Simulation summary

compound & symmetry & system & functional & remark & result \\
\hline
tetragonal VMn$_5$Ga$_4$ intermetallic & P4/mmm, No. 123 & (110) surface, 8.0 Å slab & DFT (r2SCAN) & doubtful & electronic density of states near the Fermi level (within about 0.2 eV) 0.566 states/eV per atom; degree of spin polarisation around E$_F$ -23.61 %; largest local magnetic moment (spin contribution) 3.524 Bohr magnetons \\
monoclinic sodium orthothioborate (Na$_3$BS$_3$) & C2/c, No. 15 & neutral B vacancy (V$_{B}$), 28-atom supercell, elemental reference states & DFT (r2SCAN) & - & energy of formation 3.02 eV \\
orthorhombic AgCu$_4$AuSn$_2$ intermetallic & Amm2, No. 38 & - & hybrid DFT (HSE06) & - & electronic density of states near the Fermi level (within about 0.4 eV) 0.214 states/eV per atom \\
K3OBr & P4/mbm & (101) surface, 10.6 Å film & hybrid DFT (HSE06) & - & surface energy σ 0.31 J/m² \\
tetragonal AgAl intermetallic & P4/mmm, No. 123 & (110) surface, 10.1 Å slab & HISS & doubtful & electronic density of states near the Fermi level (within about 0.2 eV) 0.302 states/eV per atom \\
NbOBrI2 & C2 & - & MACE-MPA-0+D3(BJ) (machine-learned potential) & - & K$_0$ 18 GPa \\
tetragonal Fe$_4$Pt$_4$Ni$_5$ intermetallic & I4/m, No. 87 & - & DFT (r2SCAN) & - & net magnetic moment μ 1.38 μB/atom \\
LiCaBi & Pnma & (100) surface, 11.5 Å film & r2SCAN+D3(BJ)-ATM & - & electron affinity χ 2.74 eV \\
tetragonal Sr$_4$SnP (strontium tin phosphide) & P4/mmm, No. 123 & (101) surface, 13.1 Å slab & MS-B86bl & - & electronic density of states near the Fermi level (within about 0.2 eV) 0.548 states/eV per atom \\
monoclinic Au$_3$Ag$_4$ intermetallic & C2/m, No. 12 & (001) surface, 12.5 Å slab & hybrid DFT (HSE06) & doubtful & electronic density of states near the Fermi level (within about 0.2 eV) 0.230 states/eV per atom \\
orthorhombic Ag$_2$CdGeSe$_2$Te$_2$ & Fmm2, No. 42 & - & DFT (r2SCAN) & - & K$_0$ 47 GPa \\
VZnGa2 & - & (100) film, about 9 Å thick, with Ti for the outermost V & vdW-DF-C09 & doubtful & largest local magnetic moment (spin contribution) 0.526 Bohr magnetons \\
cubic BaSrPdAg intermetallic & F$\bar{4}$3m, No. 216 & (110) surface, 13.5 Å slab & DFT (r2SCAN) & - & electronic density of states near the Fermi level (within about 0.2 eV) 0.622 states/eV per atom \\
Mg3BN3 & P63/mmc & V substituting for Mg (3-fold site), 1 in 24 & PBE0 & - & theoretical E$_{LUMO}$ − E$_{HOMO}$ 1.680 eV; total magnetization of the cell 3 Bohr magnetons; largest local magnetic moment (spin contribution) 2.007 Bohr magnetons \\
monoclinic BiSSbSe$_2$ & P2/m, No. 10 & - & HSE06+D3(BJ) & doubtful: the gap is so narrow that the bands may be inverted & hole effective mass (harmonic mean over directions) 0.111 m0 \\
orthorhombic CHf$_2$N$_5$Zr$_4$ & Pmmm, No. 47 & neutral C antisite on the N site (C$_{N}$) (site 2 of 3), 48-atom supercell, elemental reference states & DFT (PBEsol) & - & energy of formation 1.76 eV \\
monoclinic Br$_9$Nb$_2$S$_4$Tl$_5$ & C2/m, No. 12 & substitutional Cd on the Tl site (Cd$_{Tl}$) (6-fold site), substitution level 1/10 & hybrid DFT (HSE06) & - & ΔE$_{sub}$ 1.69 eV \\
rhombohedral AcCd$_2$BiO$_6$ (actinium cadmium bismuth oxide) & R3, No. 146 & substitutional Ga on the Cd site (Ga$_{Cd}$) (site 2 of 2), substitution level 1/6 & DFT (r2SCAN) & - & unit-cell edge length a 5.778 Å; lattice parameter c 15.39 Å; doped-site bond distance d$_{avg}$, averaged over the 6 nearest neighbours 2.044 Å; volume change per atom -2.662 % \\
GeRhTe3 & - & neutral Rh-on-Te antisite in a sheet, 30-atom cell, from the pure elements & DFT (r2SCAN) & doubtful: a missing or small moment may come from starting with too little spin, or none & energy of formation 2.72 eV \\
tetragonal Mg$_5$CuNi$_2$O$_8$ (magnesium copper nickel oxide) & P4/mmm, No. 123 & neutral Mg antisite on the Ni site (Mg$_{Ni}$) (site 2 of 2), supercell of 32 atoms & hybrid DFT (HSE06) & doubtful & total magnetization of the cell 4 Bohr magnetons; largest local magnetic moment (spin contribution) 1.697 Bohr magnetons \\
tetragonal Ru$_2$PtGa$_3$ intermetallic & P4/mmm, No. 123 & - & DFT (r2SCAN) & - & unit-cell edge length a 3.046 Å; lattice parameter c 8.953 Å \\
tetragonal VRu$_3$Ge$_2$ (vanadium ruthenium germanide) & P4/mmm, No. 123 & - & DFT (PBEsol) & - & electronic density of states near the Fermi level (within about 0.2 eV) 0.537 states/eV per atom; degree of spin polarisation around E$_F$ 23.80 %; shear modulus (VRH average) 105.3 GPa; Young's modulus (Voigt–Reuss–Hill average) 276.2 GPa; second-order elastic constant C$_{11}$ 378.1 GPa; second-order elastic constant C$_{12}$ 173.7 GPa \\
tetragonal V$_5$Cr$_4$Zn intermetallic & P4/mmm, No. 123 & (101) surface, 5.7 Å slab & DFT (r2SCAN) & - & E$_{vac}$ − E$_F$ 3.84 eV \\
monoclinic NbRh intermetallic & P2/m, No. 10 & (001) surface, 4.5 Å slab & DFT (r2SCAN) & - & surface energy σ 2.18 J/m² \\
orthorhombic Ba$_2$SrPd intermetallic & Immm, No. 71 & (010) surface, 9.1 Å slab & r2SCAN+SOC & doubtful: it includes the strain energy of another functional's geometry & surface energy σ 0.39 J/m² \\
tetragonal B$_2$Ca$_2$Ru$_4$Si$_3$Sn & I4mm, No. 107 & - & BEEF-vdW & - & electronic density of states near the Fermi level (within about 0.4 eV) 0.348 states/eV per atom \\
monoclinic MnNiSSe$_3$ & Cm, No. 8 & - & rev-vdW-DF2 & - & E$_{form}$ -0.41 eV atom⁻¹ \\
trigonal SSe$_7$Sn$_3$Ti & P3m1, No. 156 & substitutional Sc on the Ti site (Sc$_{Ti}$), substitution level 1/4 & r2SCAN+rVV10 & doubtful & ΔE$_{sub}$ -0.92 eV \\
trigonal Y$_3$CuAl$_3$Si$_2$ (yttrium copper aluminum silicide) & P31m, No. 157 & substitutional Cd on the Al site (Cd$_{Al}$), substitution level 1/9 & r2SCAN+SOC & doubtful: it includes the strain energy of another functional's geometry & ΔE$_{sub}$ 0.46 eV \\
LaZnIn & P63mc & Sn substituting for In, 1 in 8 & DFT (PBEsol) & - & ΔE$_{sub}$ -0.48 eV \\
Ag2TeO3 & P21/c & (001) surface, 10.8 Å film & MS1 & - & electron affinity χ 3.23 eV \\
Na3Li2SbO5 & Cm & - & DFT (PBEsol) & doubtful & hole effective mass (harmonic mean over directions) 3.929 m0 \\